Simulation summary

Formula	Symmetry	Method	Remark	E − E(Pmn21) [meV/atom]
CuAu-ordered AlGaAs2	-	GGA-PBE	doubtful: it includes the strain energy of another functional's geometry	-8.33
Ga2NAs	P-4m2, #115	MACE-MPA-0 (machine-learned potential)	doubtful: it relaxed to a cell whose proportions differ from the given one's by over 8%	53.97